Simulation summary

4H-silicon carbide (P63mc, no. 186), Al–P complex (Al_Si–P_Si), 4H polytype, charge 0, on the Si site with 4 C at 1.88 to 1.89 Å, atom: Al with 4 C at 1.96 to 2.01 Å, part of the defect by r2SCAN ΔSCF (remark: such values missed their lab check, which had only other elements) -> Al 2p BE shift referenced to the aluminum-on-silicon defect with charge -1 0.51 eV, initial-state term of ΔEB(Al 2p) (reference: Al on the Si site, defect charge -1) 0.52 eV, final-state contribution to the Al 2p core-level shift relative to Al on the Si site in charge state -1 -0.01 eV
alpha-alumina (R-3c, no. 167), N–Zr complex (N_O–Zr_Al), charge 0, atom: Al with 1 N at 1.84 Å and 5 O at 1.86 to 2.01 Å, 1.8 Å from the defect by HSE06 ΔSCF on r2SCAN geometries (remark: such values missed their lab check, which had only other elements) -> change in aluminum 2p binding energy from its perfect-crystal value -0.56 eV
a-Al2O3/a-InGa3Zn2O8 stack, Al atom (bonded to 1 H at 1.64 Å and 3 O at 1.72 to 1.78 Å; bonded to the added H; 1.8 Å into the amorphous Al2O3 from the interface) at an O vacancy with added 2 H (charge +2; 0.1 Å into the amorphous Al2O3 from the interface) in a stack by PBEsol ΔSCF on HSE06 geometries (remark: atoms' shifts narrowly missed their lab check; one small model of the interface; includes a wider rearrangement of the stack; the frozen core made Al's shifts 12% off in test molecules) -> Al 2p core-level shift with respect to the mean binding energy in the interior of a-Al2O3 without the defect 0.48 eV, Al 2p binding energy shift due to initial-state effects, relative to the line averaged over the interior of the amorphous Al2O3 before the defect is introduced 0.73 eV, core-hole screening part of the aluminum 2p XPS peak shift from the mean position inside the defect-free amorphous Al2O3 layer -0.25 eV
Al2O3 on (0001) Al0.25Ga0.75N, Al atom (bonded to 3 N at 1.80 to 1.82 Å; 2.4 Å from the defect's centre; 3.3 Å into the Al0.25Ga0.75N from the interface at the Ga face (0001) of Al0.25Ga0.75N) at an N vacancy (charge +3; 4.0 Å into the Al0.25Ga0.75N from the interface at the Ga face (0001) of Al0.25Ga0.75N) in a stack by r2SCAN ΔSCF on HSE06 geometries (remark: atoms' shifts narrowly missed their lab check; one small model of the interface; the glass has partly ordered; the frozen core made Al's shifts 12% off in test molecules) -> Al 2p core-level shift relative to the mean binding energy inside defect-free Al0.25Ga0.75N 1.83 eV
rutile titanium dioxide (P42/mnm, no. 136), Al–vacancy complex (Al_Ti–V_O), charge +1, atom: Al with 5 O at 1.77 to 1.88 Å, part of the defect by PBEsol ΔSCF on r2SCAN geometries (remark: such values missed their lab check, which had only other elements) -> Al 2p BE shift referenced to the aluminum-on-titanium defect with charge -1 -0.12 eV
rock salt magnesium oxide, Al–Na complex (Al_Mg–Na_Mg), charge 0, atom: Al with 6 O at 1.94 to 2.01 Å, part of the defect by r2SCAN ΔSCF (remark: such values missed their lab check, which had only other elements) -> Al 2p BE shift referenced to the aluminum-on-magnesium defect with charge +1 -0.42 eV, initial-state term of ΔEB(Al 2p) (reference: Al on the Mg site, defect charge +1) -0.42 eV, final-state contribution to the Al 2p core-level shift relative to Al on the Mg site in charge state +1 0.00 eV
rhombohedral lanthanum aluminate (R-3c, no. 167), F–vacancy complex (F_O–V_Al), charge -2, atom: Al with 5 O at 1.83 to 1.90 Å and 1 F at 1.87 Å, 1.9 Å from the defect by HSE06 ΔSCF on r2SCAN geometries (remark: such values missed their lab check, which had only other elements) -> change in aluminum 2p binding energy from its perfect-crystal value 0.12 eV
zinc blende aluminum arsenide, vacancy–H complex (V_Al–H_i), charge -2, atom: Al with 4 As at 2.41 to 2.49 Å, 3.9 Å from the defect by HSE06 ΔSCF on r2SCAN geometries (remark: such values missed their lab check, which had only other elements; one k-point can split like atoms by about 0.3 eV) -> change in aluminum 2p binding energy from its perfect-crystal value -0.79 eV
coherently strained Al0.25Ga0.75As on GaAs(001), Al atom (bonded to 1 Ga at 2.41 Å and 3 As at 2.46 Å; bonded to the added Ga; 3.5 Å into the Al0.25Ga0.75As from the interface) at Ga on As's site (charge -1; spin moment 1 μB; 4.9 Å into the Al0.25Ga0.75As from the interface) in a stack by PBEsol ΔSCF on HSE06 geometries (remark: atoms' shifts narrowly missed their lab check; one small model of the interface; the alloy is an ordered stand-in; the mean of any spin-split line; not converged with the cell's size; the frozen core made Al's shifts 12% off in test molecules) -> EB(Al 2p, with defect) − EB(Al 2p, same atom without defect) -0.91 eV
a-Al2O3/a-InGaZnO4 stack, Al atom (bonded to 4 O at 1.76 to 1.83 Å; 2.7 Å from the defect's centre; 1.7 Å into the amorphous Al2O3 from the interface) at an O vacancy with added N (charge +4; spin moment 1 μB; 0.4 Å into the amorphous Al2O3 from the interface) in a stack by PBEsol ΔSCF on HSE06 geometries (remark: atoms' shifts narrowly missed their lab check; one small model of the interface; the mean of any spin-split line; includes a wider rearrangement of the stack; an unsure alignment; atoms move off their sites; the passivant doesn't stay bonded at the defect; the frozen core made Al's shifts 12% off in test molecules) -> EB(Al 2p, with defect) − EB(Al 2p, same atom without defect) 1.78 eV
Al2O3 on GaN(0001), Al atom (bonded to 1 H at 1.62 Å and 4 O at 1.86 to 1.91 Å; bonded to the added H; 4.3 Å into the amorphous Al2O3 from the interface at the Ga face (0001) of GaN) at interstitial H (charge -1; 5.2 Å into the amorphous Al2O3 from the interface at the Ga face (0001) of GaN) in a stack by HSE06 ΔSCF (remark: atoms' shifts narrowly missed their lab check; one small model of the interface; the glass has partly ordered; atoms move off their sites; the frozen core made Al's shifts 12% off in test molecules) -> EB(Al 2p, with defect) − EB(Al 2p, same atom without defect) -1.06 eV
Al2O3/4H-SiC(0001), Al atom (bonded to 5 O at 1.84 to 1.98 Å; 3.0 Å from the defect's centre; 1.7 Å into the amorphous Al2O3 from the interface at the Si face (0001) of 4H-SiC) at interstitial H (charge +1; 1.2 Å into the amorphous Al2O3 from the interface at the Si face (0001) of 4H-SiC) in a stack by r2SCAN ΔSCF on HSE06 geometries (remark: atoms' shifts narrowly missed their lab check; one small model of the interface; the frozen core made Al's shifts 12% off in test molecules) -> Al 2p core-level shift with respect to the mean binding energy in the interior of a-Al2O3 without the defect 0.34 eV